* Cu4MnFeO6 in Cm: r2SCAN+U gain of a spin spiral over the lowest collinear order 0.0 meV per magnetic atom, twist of the spin spiral 0 ° per nm, angle from collinear of the spiral's nearest spins that turn 0.00 °, share of a twist's cost that competing couplings take away 45 %
* Zn₂CoMnO₄ in Pc: r2SCAN+U gain of a spin spiral over the lowest collinear order 0.6 meV per magnetic atom
* Rb3Cu2Cl9 in R-3c: r²SCAN gain of a spin spiral over the lowest collinear order 1.1 meV per magnetic atom, twist of the spin spiral 251 ° per nm, period of the spin spiral 14 Å, angle from collinear of the spiral's nearest spins that turn 44 °
* Mg₄VO₅ in I4/mmm: r2SCAN+U gain of a spin spiral over the lowest collinear order 0.0 meV per magnetic atom, share of a twist's cost that competing couplings take away 10 %, angle from collinear of the spiral's nearest spins that turn 0.00 °, twist of the spin spiral 0 ° per nm
* Mn₃Pd₂Ga in C2/m: r²SCAN gain of a spin spiral over the lowest collinear order 0.0 meV per magnetic atom, twist of the spin spiral 0 ° per nm, angle from collinear of the spiral's nearest spins that turn 0.00 °
* La₂MgMnO₆ in R3̄: r2SCAN+U gain of a spin spiral over the lowest collinear order 0.0 meV per magnetic atom, angle from collinear of the spiral's nearest spins that turn 0.00 °, twist of the spin spiral 0 ° per nm
* CrNb₄Se₈ in P6₃/mmc: r2SCAN+rVV10 gain of a spin spiral over the lowest collinear order 0.0 meV per magnetic atom, twist of the spin spiral 0 ° per nm, angle from collinear of the spiral's nearest spins that turn 0.00 °
* Bi2Fe4O9 in Pbam: r2SCAN+U gain of a spin spiral over the lowest collinear order 0.0 meV per magnetic atom, twist of the spin spiral 0 ° per nm, angle from collinear of the spiral's nearest spins that turn 0.00 °